Computed values

Within HSE06 ΔSCF on r2SCAN+rVV10 geometries, an N atom (bonded to 2 C and Hf; one of 4 alike) of intact adsorbed Hf(NMe2)4 on β-Si₃N₄(101̄0) (4.5 NH₂/nm², 4.5 NH/nm²) (surface coverage 0.76 nm⁻²) (remark: its lab check passed, but had no case like this) is found to have a core-level N 1s binding energy (from the vacuum level of the adsorbate-free surface, calibrated to one measured line) of 400.86 eV and a core-level N 1s binding-energy shift (relative to the substrate's own line) of -0.54 eV.

Within PBEsol ΔSCF on r2SCAN+rVV10 geometries, an N atom (bonded to H and 2 C, and to Zr of the surface) of intact adsorbed HNMe2 on bare monoclinic ZrO2(-111) (coverage 0.75 per nm²) (remark: its lab check passed, but had no case like this) is found to have a core-level N 1s binding energy (from the vacuum level of the adsorbate-free surface, calibrated to one measured line) of 405.12 eV.

An N atom (bonded to C and W) of intact adsorbed W(NtBu)2(NMe2)2 on bare Pnma-NiSi(010) (shortest cell edge along b) (surface coverage 0.44 nm⁻²) was studied in r2SCAN ΔSCF on r2SCAN+rVV10 geometries (remark: its lab check passed, but had no case like this; the thin slab distorts; the surface is metastable, as it has a lower form; partly dissociated, with a bond stretched by over 18%), where its core-level N 1s binding energy (from the Fermi level, calibrated to one measured line) equals 397.35 eV.

Within PBEsol ΔSCF on r2SCAN+rVV10 geometries, an N atom (in C3CoNO4; bonded to O and Co, and to Ir of the surface) of reacted Co(CO)3(NO) (split into C2CoNO3 (on Ir) and CO (on Ir and O)) on Ir(111)-(2×2)-O (θ = 1/4, fcc sites) (surface coverage 0.98 nm⁻²) (remark: its lab check passed, but had no case like this; other products may be lower) is found to have a core-level N 1s binding energy (from the Fermi level, calibrated to one measured line) of 400.23 eV.

Within PBEsol ΔSCF on r2SCAN+rVV10 geometries, an N atom (bonded to 2 C and Ta) of intact adsorbed Ta(NtBu)(NEt2)3 on pristine (0001) facet of α-phase Al₂O₃ (surface coverage 0.73 nm⁻²) (remark: its lab check passed, but had no case like this; partly dissociated, with a bond stretched by over 18%) is found to have a core-level N 1s binding energy (from the vacuum level of the adsorbate-free surface, calibrated to one measured line) of 403.43 eV.

An N atom (in C12H31GaN3; bonded to 2 C and Ga; accepting an H bond from O) of reacted Ga(NEt2)3 (turned into C12H31GaN3 (with H from the slab, on O)) on silanol-terminated SiO₂ (α-cristobalite, (101) face) with 4.9 single ≡Si–OH sites per nm² (surface coverage 0.61 nm⁻²) was studied in r2SCAN ΔSCF on r2SCAN+rVV10 geometries (remark: its lab check passed, but had no case like this; other products may be lower), where its core-level N 1s binding energy (from the vacuum level of the adsorbate-free surface, calibrated to one measured line) equals 403.66 eV.

An N atom (in C7H13N2Ti; bonded to 2 H and Ti; accepting an H bond from N, donating an H bond to N) of the adsorbed product of the step N-Ti(C5H5)(NMe2)2* + NH3 → N-Ti(C5H5)(NH2)(NMe2)* + HNMe2 (earlier: TiCp(NMe2)3 binds at N-H and loses NMe2 as HNMe2) on fully NH-covered TiN(111), with NH on the N sites that continue the bulk lattice (surface coverage 1.08 nm⁻²) was studied in r2SCAN ΔSCF on r2SCAN+rVV10 geometries (remark: its lab check passed, but had no case like this; an idealized termination; the product may have lower forms; the hole is probably overscreened in this small cell), where its core-level N 1s binding energy (from the Fermi level, calibrated to one measured line) equals 398.19 eV, its core-level N 1s binding-energy shift (relative to the substrate's own line) equals 0.97 eV and its final-state (screening) part of the N 1s shift (relative to the substrate's own line) equals 1.31 eV.

Within HSE06 ΔSCF on r2SCAN+rVV10 geometries, an N atom (bonded to 2 H and C, and to Hf of the surface; donating an H bond to O) of intact adsorbed tBuNH2 on hydroxylated m-HfO₂(1̄11) with terminal and bridging OH coverages of 2.3 and 2.3 nm⁻² (surface coverage 0.76 nm⁻²) (remark: its lab check passed, but had no case like this) is found to have a core-level N 1s binding energy (from the vacuum level of the adsorbate-free surface, calibrated to one measured line) of 404.24 eV.

Within HSE06 ΔSCF on r2SCAN+rVV10 geometries, an N atom (in C8H20N2OTa; bonded to C and Ta) of the adsorbed product of the step O-Ta(NtBu)(NEt2)2* + H2O → O-Ta(NtBu)(NEt2)(OH)* + HNEt2 (earlier: Ta(NtBu)(NEt2)3 binds at O-H and loses NEt2 as HNEt2) on amorphous InGaZnO4 with 6.9 OH per nm² (coverage 0.86 per nm²) (remark: its lab check passed, but had no case like this; one small patch, and a learned potential made the glass; the surface is metastable, as it has a lower form; the product may have lower forms) is found to have a core-level N 1s binding energy (from the vacuum level of the adsorbate-free surface, calibrated to one measured line) of 400.91 eV.

A surface N atom (bonded to 3 Al, and to Ta of the adsorbate; 0.1 Å above the adsorbate-free surface's top heavy atom; one of 2 alike) beside intact adsorbed TaCl5 on pristine AlN (101̄0) facet (surface coverage 1.08 nm⁻²) was studied in PBEsol ΔSCF on r2SCAN+rVV10 geometries (remark: its lab check passed, but had no case like this; partly dissociated, with a bond stretched by over 18%; at best metastable, as a reacted form is lower), where its core-level N 1s binding energy (from the vacuum level of the adsorbate-free surface, calibrated to one measured line) equals 401.88 eV and its core-level N 1s binding-energy shift (relative to the substrate's own line) equals 0.53 eV.

An added N atom (bonded to 1 O at 1.46 Å, 1 In at 2.08 Å and 2 Hf at 2.16 to 2.52 Å; 0.4 Å into the amorphous In2O3 from the interface) at an O vacancy with 2 N in place of 2 O beside it (charge +2; 0.6 Å into the amorphous In2O3 from the interface) in a stack of HfO₂ on In₂O₃ (both amorphous) was studied in PBEsol ΔSCF on HSE06 geometries (remark: atoms' shifts narrowly missed their lab check; one small model of the interface; includes a wider rearrangement of the stack), where its core-level N 1s binding energy (from the valence band maximum of amorphous In2O3, calibrated to one measured line) equals 396.78 eV.

An N atom (bonded to 6 Ti at 2.08 to 2.25 Å; 2.8 Å from the defect's centre; 4.4 Å into the electrode from the electrode's other outer plane) at an N vacancy (4.4 Å into the electrode from the electrode's outer plane) in a stack of TiN(001)/monoclinic HfO₂(010)/TiN(001) capacitor with excess oxygen (7.5 atoms/nm²) was studied in LAK ΔSCF on r2SCAN geometries (remark: atoms' shifts narrowly missed their lab check; one small model of the interface), where its core-level N 1s binding energy (from the Fermi level, calibrated to one measured line) equals 396.93 eV and its core-level N 1s binding-energy shift (relative to the mean line inside the electrode without the defect) equals -0.07 eV.

An N atom (bonded to 2 C and Sn; one of 2 alike) of intact adsorbed Sn(NMe2)4 on bare Al(111) surface (surface coverage 0.91 nm⁻²) was studied in RPBE ΔSCF on r2SCAN+rVV10 geometries (remark: its lab check passed, but had no case like this; partly dissociated, with a bond stretched by over 18%; at best metastable, as a reacted form is lower; a charge-transfer final state, so the main line may lie higher), where its core-level N 1s binding energy (from the Fermi level, calibrated to one measured line) equals 397.64 eV.

An N atom (in C4H12InN2; bonded to 2 C and In) of the adsorbed product of the step O-H* + In(NMe2)3 → O-In(NMe2)2* + HNMe2 on hydroxylated wz-ZnO(0001) (5.6 μ-OH nm⁻²) (surface coverage 0.92 nm⁻²) was studied in HSE06 ΔSCF on r2SCAN+rVV10 geometries (remark: its lab check passed, but had no case like this; the slab has an unscreened polarization field; the slab's own field lowers the top's lines by roughly 0.2 eV against the substrate's; the product may have lower forms), where its core-level N 1s binding energy (from the vacuum level of the adsorbate-free surface, calibrated to one measured line) equals 400.45 eV.

An N atom (bonded to 2 H and C, and to Al of the surface) of intact adsorbed EtNH2 on pristine NiAl (110) facet (surface coverage 1.08 nm⁻²) was studied in r2SCAN ΔSCF on r2SCAN+rVV10 geometries (remark: its lab check passed, but had no case like this), where its core-level N 1s binding energy (from the Fermi level, calibrated to one measured line) equals 400.25 eV.

An N atom (bonded to H and 2 Si, and to Ge of the surface) of intact adsorbed SiMe3(NHSiMe3) on bare Ge(100) slab with p(2×2) dimer buckling (surface coverage 0.78 nm⁻²) was studied in PBEsol ΔSCF on r2SCAN+rVV10 geometries (remark: its lab check passed, but had no case like this), where its core-level N 1s binding energy (from the vacuum level of the adsorbate-free surface, calibrated to one measured line) equals 403.76 eV.